At the r2SCAN level, Cm$_5$Ru$_2$O$_{12}$ in C2/m, no. 12 shows an average QTAIM atomic volume of Cm of 17.3 Å³, a mean atoms-in-molecules (AIM) basin volume for Ru of 10.3 Å³ and a mean atoms-in-molecules (AIM) basin volume for O of 13.4 Å³.
At the r2SCAN level, AgScSe$_2$ in P$\bar{3}$m1, no. 164 shows a mean atoms-in-molecules (AIM) basin volume for Ag of 19.2 Å³, a mean atoms-in-molecules (AIM) basin volume for Sc of 10.7 Å³ and a mean atoms-in-molecules (AIM) basin volume for Se of 28.6 Å³.
According to r2SCAN, magnesium dimolybdate in P2$_1$, no. 4 has a mean atoms-in-molecules (AIM) basin volume for Mg of 5.1 Å³, a mean atoms-in-molecules (AIM) basin volume for Mo of 11.4 Å³ and a mean atoms-in-molecules (AIM) basin volume for O of 17.9 Å³.
At the r2SCAN level, Ni$_4$AuSe$_8$ in F$\bar{4}$3m, no. 216 shows a mean atoms-in-molecules (AIM) basin volume for Ni of 10.6 Å³, a mean atoms-in-molecules (AIM) basin volume for Au of 25.3 Å³ and a mean atoms-in-molecules (AIM) basin volume for Se of 24.2 Å³.
At the r2SCAN level, NiRuGe$_4$ in I4/mcm, no. 140 shows a mean atoms-in-molecules (AIM) basin volume for Ni of 12.0 Å³, a mean atoms-in-molecules (AIM) basin volume for Ru of 15.9 Å³ and a mean atoms-in-molecules (AIM) basin volume for Ge of 15.6 Å³.
At the r2SCAN+rVV10 level, beta-trimagnesium diantimonide shows a mean atoms-in-molecules (AIM) basin volume for Mg of 8.0 Å³ and a mean atoms-in-molecules (AIM) basin volume for Sb of 61.0 Å³.
According to r2SCAN, RbLuP2S6 in P-1 has a mean atoms-in-molecules (AIM) basin volume for Rb of 26.6 Å³, a mean atoms-in-molecules (AIM) basin volume for Lu of 14.7 Å³, a mean atoms-in-molecules (AIM) basin volume for P of 11.0 Å³ and a mean atoms-in-molecules (AIM) basin volume for S of 30.6 Å³.
At the r2SCAN level, La3ScAu2 in Ibam shows a mean atoms-in-molecules (AIM) basin volume for La of 28.3 Å³, a mean atoms-in-molecules (AIM) basin volume for Sc of 12.8 Å³ and a mean atoms-in-molecules (AIM) basin volume for Au of 40.4 Å³.
According to r2SCAN, Sr$_2$NiPt$_3$Sb$_4$ in P$\bar{4}$m2, no. 115 has a mean atoms-in-molecules (AIM) basin volume for Sr of 19.1 Å³, a mean atoms-in-molecules (AIM) basin volume for Ni of 16.8 Å³, a mean atoms-in-molecules (AIM) basin volume for Pt of 26.0 Å³ and a mean atoms-in-molecules (AIM) basin volume for Sb of 23.9 Å³.
According to r2SCAN+rVV10, C9H15F6N3O3PRe in P21 has a mean atoms-in-molecules (AIM) basin volume for F of 14.4 Å³.
According to r2SCAN, monoclinic Tl₃Mg₂US₆ in C2/m has a mean atoms-in-molecules (AIM) basin volume for Tl of 28.5 Å³, a mean atoms-in-molecules (AIM) basin volume for Mg of 6.0 Å³, a mean atoms-in-molecules (AIM) basin volume for U of 18.2 Å³ and a mean atoms-in-molecules (AIM) basin volume for S of 28.8 Å³.
At the r2SCAN level, Fe$_2$AsP$_3$ in Pm, no. 6 shows a mean atoms-in-molecules (AIM) basin volume for Fe of 9.8 Å³, a mean atoms-in-molecules (AIM) basin volume for As of 15.6 Å³ and a mean atoms-in-molecules (AIM) basin volume for P of 14.6 Å³.
According to r2SCAN, MnRh$_2$Ga$_3$ in P4/mmm, no. 123 has a mean atoms-in-molecules (AIM) basin volume for Mn of 12.8 Å³, a mean atoms-in-molecules (AIM) basin volume for Rh of 16.3 Å³ and a mean atoms-in-molecules (AIM) basin volume for Ga of 12.3 Å³.
At the r2SCAN level, Sn$_{21}$O$_6$(OH)$_{14}$Cl$_{16}$ in R32, no. 155 shows a mean atoms-in-molecules (AIM) basin volume for Sn of 25.2 Å³, a mean atoms-in-molecules (AIM) basin volume for O of 14.1 Å³, a mean atoms-in-molecules (AIM) basin volume for H of 2.5 Å³ and a mean atoms-in-molecules (AIM) basin volume for Cl of 28.3 Å³.
At the r2SCAN level, Li$_4$UPu$_3$Se$_8$ in R$\bar{3}$m, no. 166 shows a mean atoms-in-molecules (AIM) basin volume for Li of 4.2 Å³, a mean atoms-in-molecules (AIM) basin volume for U of 21.9 Å³, a mean atoms-in-molecules (AIM) basin volume for Pu of 21.4 Å³ and a mean atoms-in-molecules (AIM) basin volume for Se of 36.0 Å³.
According to r2SCAN, MgNbIrZn in F$\bar{4}$3m, no. 216 has a mean atoms-in-molecules (AIM) basin volume for Mg of 5.2 Å³, a mean atoms-in-molecules (AIM) basin volume for Nb of 15.7 Å³, a mean atoms-in-molecules (AIM) basin volume for Ir of 25.8 Å³ and a mean atoms-in-molecules (AIM) basin volume for Zn of 14.5 Å³.